First-principles data

Calculations on C-site Sn in 3C-SiC (neutral, 1e20 defects/cm³) with r2SCAN + T-matrix and Boltzmann transport (remark: this method missed its lab check) yield a mean phonon-defect scattering rate at 2 THz (force-constant perturbation only) of 0.098 ns⁻¹, a mean phonon-defect scattering rate at 3 THz (force-constant perturbation only) of 0.55 ns⁻¹, a mean phonon-defect scattering rate at 4 THz (force-constant perturbation only) of 2.2 ns⁻¹, a mean phonon-defect scattering rate at 6 THz (force-constant perturbation only) of 23 ns⁻¹, a mean phonon-defect scattering rate at 8 THz (force-constant perturbation only) of 200 ns⁻¹ and a mean phonon-defect scattering rate at 12 THz (force-constant perturbation only) of 100 ns⁻¹.